First-principles data

formula & symmetry & system & method & remark & maximum zone-center phonon frequency (no LO-TO splitting) [cm⁻¹] \\
\hline
octalithium stannate & No. 185 & - & rigid-ion Morse (force field) & without LO-TO splitting & 800 \\
Zn$_{4}$GeBr$_{4}$ & No. 215 & - & DFT (PBEsol) & without LO-TO splitting & 209 \\
HfZrO4 & P21/m & on the lattice of HfTiO4 & r2SCAN meta-GGA & without LO-TO splitting & 913 \\
hafnium disulfide & - & nanosheet & MS2 & without LO-TO splitting & 332 \\